We ran PBEsol ΔSCF on r²SCAN+rVV10 geometries on a C atom (in C2H7NSi; bonded to 3 H and N; one of 2 alike) of the adsorbed product of the step O-H* + O-SiH(NMe2)2* → (O)2SiH(NMe2)* + HNMe2 (earlier: SiH(NMe2)3 binds at O-H and loses NMe2 as HNMe2) on amorphous SiO2 with 4.1 OH per nm² (coverage 0.69 per nm²) (remark: its lab check passed, but had no case like this; one small patch, and a learned potential made the glass; the surface is metastable, as it has a lower form; the product may have lower forms) and found that its core-level C 1s binding energy (from the vacuum level of the adsorbate-free surface, calibrated to one measured line) is 291.38 eV.